At the DFT (r2SCAN) level, a complex of a vanadium dopant on a silicon site and a phosphorus dopant on a carbon site in 4H-carborundum in P63mc (lowest-energy configuration for each charge state) (remark: not checked against measurements) shows a relaxation volume (charge +2, Fermi level at the valence band top) of 12.1 Å³, a relaxation volume (charge +2, Fermi level at the conduction band bottom) of 12.8 Å³, a slope of the formation energy with tensile biaxial strain in the (001) plane (charge +2, Fermi level at the valence band top) of -518 meV/% and a slope of the formation energy with tensile strain under uniaxial stress along [100] (charge +2, Fermi level at the valence band top) of -207 meV/%. At the DFT (r2SCAN) level, the Hf(Al)–F(O) center in θ-aluminum(III) oxide in C2/m (lowest-energy configuration for each charge state) (remark: not checked against measurements) shows a relaxation volume (charge -1, Fermi level at the valence band top) of 15.2 Å³ and a relaxation volume (charge -1, Fermi level at the conduction band bottom) of 8.0 Å³. At the DFT (PBEsol) level, Zn(i) in rhombohedral lanthanum aluminium oxide in R-3c (in the lowest-energy configuration along its migration path) (remark: rough, as the host's stress is far from linear; not checked against measurements) shows a relaxation volume (charge +2, Fermi level at the valence band top) of 17.8 Å³ and a relaxation volume (charge +2, Fermi level at the conduction band bottom) of 15.5 Å³. At the hybrid DFT (HSE06) level, Mo on In's site in zinc-blende InP in F-43m (in its lowest form at each charge) (remark: the spin is unsure) shows a relaxation volume (charge 0) of -10.2 Å³, a slope of the formation energy with tensile biaxial strain in the (001) plane (charge 0) of 41 meV/% and a slope of the formation energy with tensile strain under uniaxial stress along [110] (charge 0) of 20 meV/%. At the DFT (r2SCAN) level, the V(N)–Sn(Ga) center in gallium mononitride (GaN) (lowest-energy configuration for each charge state) (remark: not checked against measurements) shows a relaxation volume (charge +1, Fermi level at the valence band top) of 5.3 Å³, a relaxation volume (charge +1, Fermi level at the conduction band bottom) of 11.0 Å³, a slope of the formation energy with tensile biaxial strain in the (001) plane (charge +1, Fermi level at the valence band top) of -102 meV/%, a slope of the formation energy with tensile strain under uniaxial stress along [100] (charge +1, Fermi level at the valence band top, minimum over orientations) of -79 meV/% and a slope of the formation energy with tensile strain under uniaxial stress along [100] (charge +1, Fermi level at the valence band top, maximum over orientations) of 17 meV/%. At the DD-r2SCAN level, the Fe(Ga)–Ca(Ga) center in β-gallium sesquioxide (lowest-energy configuration for each charge state) (remark: not checked against measurements) shows a relaxation volume (charge -1, Fermi level at the valence band top) of 14.5 Å³ and a relaxation volume (charge -1, Fermi level at the conduction band bottom) of 7.4 Å³. According to DD-r2SCAN, the Zn(Si)–C(Si) center in elemental silicon (Si) (lowest-energy configuration for each charge state) (remark: the spin is unsure) has a relaxation volume (charge 0) of -21.1 Å³, a slope of the formation energy with tensile biaxial strain in the (001) plane (charge 0) of 165 meV/%, a slope of the formation energy with tensile strain under uniaxial stress along [110] (charge 0, minimum over orientations) of 38 meV/% and a slope of the formation energy with tensile strain under uniaxial stress along [110] (charge 0, maximum over orientations) of 117 meV/%. At the DFT (r2SCAN) level, Mn(Al) in aluminium arsenide (AlAs) (lowest-energy configuration for each charge state) (remark: not checked against measurements) shows a relaxation volume (charge -1, Fermi level at the valence band top) of 4.4 Å³, a relaxation volume (charge -1, Fermi level at the conduction band bottom) of 7.5 Å³, a slope of the formation energy with tensile biaxial strain in the (001) plane (charge -1, Fermi level at the valence band top) of -22 meV/% and a slope of the formation energy with tensile strain under uniaxial stress along [110] (charge -1, Fermi level at the valence band top) of -11 meV/%. At the hybrid DFT (HSE06) level, Al on Ge's site next to Al on Ge's site in rutile GeO2 in P42/mnm (in its lowest form at each charge) (remark: not checked against measurements) shows a relaxation volume (charge -1, Fermi level at the valence band top) of 0.0 Å³ and a relaxation volume (charge -1, Fermi level at the conduction band bottom) of -8.5 Å³. According to HSEsol, the Sn(Hf)–Sn(Hf) center in monoclinic hafnium(IV) oxide in P21/c (lowest-energy configuration for each charge state) (remark: not checked against measurements) has a relaxation volume (charge +1, Fermi level at the valence band top) of 0.4 Å³ and a relaxation volume (charge +1, Fermi level at the conduction band bottom) of 2.2 Å³. According to DFT (r2SCAN), phosphorus hopping between interstitial positions in zirconium disilicide (ZrSi2) in Cmcm (P substitutional on a Si site by kick-out in the ground state, highest saddle of [100] migration, P coordinated by 5 Si + 2 Zr) (remark: rough, from a coarse k-mesh) has a relaxation volume of 19.4 Å³. According to hybrid DFT (HSE06), the Ga(Mg)–Al(Mg) center in magnesium monoxide (MgO) (lowest-energy configuration for each charge state) (remark: not checked against measurements) has a relaxation volume (charge 0) of 9.9 Å³, a slope of the formation energy with tensile biaxial strain in the (001) plane (charge 0, minimum over orientations) of -145 meV/%, a slope of the formation energy with tensile biaxial strain in the (001) plane (charge 0, maximum over orientations) of -139 meV/%, a slope of the formation energy with tensile strain under uniaxial stress along [110] (charge 0, minimum over orientations) of -98 meV/% and a slope of the formation energy with tensile strain under uniaxial stress along [110] (charge 0, maximum over orientations) of -40 meV/%. At the hybrid DFT (HSE06) level, the V(Y)–In(Y) center in cubic yttrium sesquioxide in Ia-3 (in the lowest-energy configuration along its migration path) (remark: a rival form or path lies close; not checked against measurements) shows a relaxation volume (charge -3, Fermi level at the valence band top) of 10.1 Å³ and a relaxation volume (charge -3, Fermi level at the conduction band bottom) of -3.8 Å³. According to DFT (r2SCAN), the V(B)–Be(B) center in boron nitride (BN) in F-43m (lowest-energy configuration for each charge state) (remark: the spin is unsure; not checked against measurements) has a relaxation volume (charge 0) of 4.4 Å³, a slope of the formation energy with tensile biaxial strain in the (001) plane (charge 0, minimum over orientations) of -186 meV/%, a slope of the formation energy with tensile biaxial strain in the (001) plane (charge 0, maximum over orientations) of -137 meV/%, a slope of the formation energy with tensile strain under uniaxial stress along [110] (charge 0, minimum over orientations) of -110 meV/% and a slope of the formation energy with tensile strain under uniaxial stress along [110] (charge 0, maximum over orientations) of -28 meV/%. At the hybrid DFT (HSE06) level, the N(Se)–Cl(Se) center in zinc monoselenide (ZnSe) (lowest-energy configuration for each charge state) (remark: not checked against measurements) shows a relaxation volume (charge 0) of -24.4 Å³, a slope of the formation energy with tensile biaxial strain in the (001) plane (charge 0, minimum over orientations) of 62 meV/%, a slope of the formation energy with tensile biaxial strain in the (001) plane (charge 0, maximum over orientations) of 89 meV/%, a slope of the formation energy with tensile strain under uniaxial stress along [110] (charge 0, minimum over orientations) of 14 meV/% and a slope of the formation energy with tensile strain under uniaxial stress along [110] (charge 0, maximum over orientations) of 52 meV/%. According to DFT (r2SCAN), the Y(Zr)–Mg(Hf) center in hafnium zirconate (HfZrO4) in Pc (ordered alloy, lowest-energy configuration for each charge state) (remark: not checked against measurements) has a relaxation volume (charge -1, Fermi level at the valence band top) of 7.2 Å³, a relaxation volume (charge -1, Fermi level at the conduction band bottom) of 5.2 Å³, a slope of the formation energy with tensile biaxial strain in the (001) plane (charge -1, Fermi level at the valence band top) of -125 meV/% and a slope of the formation energy with tensile strain under uniaxial stress along [100] (charge -1, Fermi level at the valence band top) of 14 meV/%. At the RPBE level, a complex of the vacancy and a vanadium substitutional in metallic silver (Ag) (in the lowest-energy configuration along its migration path) (remark: a rival form or path lies close; the same calculation in PBEsol missed its lab check) shows a relaxation volume of -6.0 Å³. According to RPBE, Ge on Zr's site next to a vacancy of Zr in rock-salt ZrN in Fm-3m (in the lowest form on its migration path) (remark: a rival form or path lies close; not checked against measurements) has a relaxation volume of -1.4 Å³. At the DFT (r2SCAN) level, the V(Al)–C(i) center in Al5W in P6322 (Al vacancy at Wyckoff 2b) shows a relaxation volume (216-site supercell) of 3.2 Å³, a distance from the defect atom to the nearest Al atom of 1.96 Å and a distance from the C defect atom to the center of the vacant site of 1.89 Å. According to hybrid DFT (HSE06), C on O's site next to Y on Zr's site in monoclinic ZrO2 in P21/c (in its lowest form at each charge) (remark: not checked against measurements) has a relaxation volume (charge 0) of 8.9 Å³. According to hybrid DFT (HSE06), the Zn(Al)–C(N) center in aluminium nitride (AlN) (lowest-energy configuration for each charge state) (remark: the spin is unsure; not checked against measurements) has a relaxation volume (charge 0) of 7.1 Å³, a slope of the formation energy with tensile biaxial strain in the (001) plane (charge 0) of -240 meV/% and a slope of the formation energy with tensile strain under uniaxial stress along [100] (charge 0) of -85 meV/%. According to DFT (r2SCAN), Ru on Nb's site next to a vacancy of Nb in Nb in Im-3m (in the lowest form on its migration path) (remark: the same calculation in PBEsol missed its lab check) has a relaxation volume of -13.1 Å³. According to DFT (r2SCAN), the V(O)–N(O) center in hafnon (hafnium(IV) silicate) (lowest-energy configuration for each charge state) (remark: not checked against measurements) has a relaxation volume (charge -1, Fermi level at the valence band top) of -0.5 Å³, a relaxation volume (charge -1, Fermi level at the conduction band bottom) of -4.5 Å³, a slope of the formation energy with tensile biaxial strain in the (001) plane (charge -1, Fermi level at the valence band top) of -7 meV/%, a slope of the formation energy with tensile strain under uniaxial stress along [100] (charge -1, Fermi level at the valence band top, minimum over orientations) of -12 meV/% and a slope of the formation energy with tensile strain under uniaxial stress along [100] (charge -1, Fermi level at the valence band top, maximum over orientations) of 5 meV/%. According to DFT (r2SCAN), the F(i)–Al(Ge) center in germanium (Ge) (lowest-energy configuration for each charge state) has a relaxation volume (charge 0) of 18.0 Å³, a slope of the formation energy with tensile biaxial strain in the (001) plane (charge 0) of -105 meV/%, a slope of the formation energy with tensile strain under uniaxial stress along [110] (charge 0, minimum over orientations) of -79 meV/% and a slope of the formation energy with tensile strain under uniaxial stress along [110] (charge 0, maximum over orientations) of -24 meV/%. At the hybrid DFT (HSE06) level, the V(B)–Si(As) center in cubic boron monoarsenide in F-43m (lowest-energy configuration for each charge state) (remark: not checked against measurements) shows a relaxation volume (charge -2, Fermi level at the valence band top) of -4.5 Å³, a relaxation volume (charge -2, Fermi level at the conduction band bottom) of -2.4 Å³, a slope of the formation energy with tensile biaxial strain in the (001) plane (charge -2, Fermi level at the valence band top) of 63 meV/%, a slope of the formation energy with tensile strain under uniaxial stress along [110] (charge -2, Fermi level at the valence band top, minimum over orientations) of -35 meV/% and a slope of the formation energy with tensile strain under uniaxial stress along [110] (charge -2, Fermi level at the valence band top, maximum over orientations) of 97 meV/%. According to hybrid DFT (HSE06), the O(i)–S(O) center in low quartz (silicon(IV) oxide) (lowest-energy configuration for each charge state) (remark: not checked against measurements) has a relaxation volume (charge +1, Fermi level at the valence band top) of 35.5 Å³ and a relaxation volume (charge +1, Fermi level at the conduction band bottom) of 52.3 Å³. At the hybrid DFT (HSE06) level, S on O's site next to S on O's site in wurtzite ZnO in P63mc (in its lowest form at each charge) (remark: the pair may not be bound; not checked against measurements) shows a relaxation volume (charge 0) of 24.6 Å³, a slope of the formation energy with tensile biaxial strain in the (001) plane (charge 0) of -221 meV/% and a slope of the formation energy with tensile strain under uniaxial stress along [100] (charge 0) of -62 meV/%. According to DD-r2SCAN, the Ti(Si)–C(Si) center in beta-trisilicon tetranitride (lowest-energy configuration for each charge state) (remark: not checked against measurements) has a relaxation volume (charge +1, Fermi level at the valence band top) of 2.1 Å³ and a relaxation volume (charge +1, Fermi level at the conduction band bottom) of 4.3 Å³. According to DFT (r2SCAN), Cl migration by the interstitial mechanism in WSi2 in I4/mmm (at the highest saddle for diffusion within the (001) plane, Cl next to 2 Si and 3 W, host Si displaced off the lattice sites) (remark: rough, from a coarse k-mesh) has a relaxation volume of 26.6 Å³. At the hybrid DFT (HSE06) level, Bi(Zn) in zinc telluride (ZnTe) (lowest-energy configuration for each charge state) (remark: not checked against measurements) shows a relaxation volume (charge -1, Fermi level at the valence band top) of 29.9 Å³, a relaxation volume (charge -1, Fermi level at the conduction band bottom) of 12.4 Å³, a slope of the formation energy with tensile biaxial strain in the (001) plane (charge -1, Fermi level at the valence band top, minimum over orientations) of -91 meV/%, a slope of the formation energy with tensile biaxial strain in the (001) plane (charge -1, Fermi level at the valence band top, maximum over orientations) of -64 meV/%, a slope of the formation energy with tensile strain under uniaxial stress along [110] (charge -1, Fermi level at the valence band top, minimum over orientations) of -49 meV/% and a slope of the formation energy with tensile strain under uniaxial stress along [110] (charge -1, Fermi level at the valence band top, maximum over orientations) of -29 meV/%. According to DFT (PBEsol), Co(i) in cassiterite (tin(IV) oxide) (in the lowest-energy configuration along its migration path) (remark: not checked against measurements) has a relaxation volume (charge +3, Fermi level at the valence band top) of 6.5 Å³ and a relaxation volume (charge +3, Fermi level at the conduction band bottom) of 32.2 Å³. At the DFT (r2SCAN) level, Na(i) in zinc-blende ZnS in F-43m (in the lowest-energy configuration along its migration path) (remark: not checked against measurements) shows a relaxation volume (charge +1, Fermi level at the valence band top) of 16.6 Å³ and a relaxation volume (charge +1, Fermi level at the conduction band bottom) of 25.9 Å³.